Calculations on Ti3MoC2N2 (Cmmm) with r2SCAN yield a density of states within about 0.2 eV of the Fermi level of 0.335 states/eV per atom.

With PBEsol, we obtain for Hg4ZnSe2Te3 (R3m) a lowest optical phonon at the zone centre (negative if imaginary) of 16.87 cm⁻¹.

With PBEsol, we obtain for LiInO$_{2}$ (P3m1, no. 156) a volume of 11.8 Å³ per atom.

With HSE12, we obtain for In$_{2}$BC$_{2}$ (I4/mmm, no. 139) a bulk modulus of 124 GPa.

Calculations on Na$_{3}$Au$_{2}$Br (P4/mmm, no. 123) with HSE06 yield a calculated band gap of 0.00 eV.

Calculations on ordered Sn$_{0.5}$Ge$_{0.5}$Se$_{0.5}$Te$_{0.5}$ (R3m, no. 160) with LDA yield a hole mass (harmonic mean over directions) of 0.217 m_e.

Calculations on YNiHgGe$_{2}$ (I$\bar{4}$m2, no. 119) with PBEsol yield an energy of formation of -0.38 eV per atom.

Calculations on C40 CrSi2 (P6222) (-0.5% biaxial strain in the (0001) plane) with HSE06 yield a calculated smallest direct gap of 1.661 eV. Experiment gives unstrained CrSi2 (P6222) a smallest direct gap of 0.67 eV (optical absorption).

With r2SCAN, we obtain for ordered ZrSi$_{0.25}$Ge$_{0.75}$Te$_{0.5}$Se$_{0.5}$ (Fmm2, no. 42) a mean distance from Ge to its 8 nearest neighbours of 2.732 Å.

With PBEsol, we obtain for YPb (Cmcm, no. 63) (remark: without LO-TO splitting) a top optical phonon of 155 cm⁻¹.

With PBEsol on HSE06 bands with spin–orbit coupling, we obtain for SnGeSi$_{4}$ (I$\bar{4}$m2, no. 119) (remark: doubtful) an electron mobility at 300 K (mean over directions) of 712.6 cm²/(V s), an electron mobility at 300 K (in the basal plane) of 1039 cm²/(V s), an electron mobility at 300 K (in the strained plane, on average) of 1039 cm²/(V s), a hole mobility at 300 K (mean over directions) of 4797 cm²/(V s), a hole mobility at 300 K (along c) of 4178 cm²/(V s) and a hole mobility at 300 K (normal to the strained plane) of 4178 cm²/(V s).

Calculations on MgAg2SnS4 (I-4) with r2SCAN (remark: without LO-TO splitting) yield a top optical phonon of 350 cm⁻¹.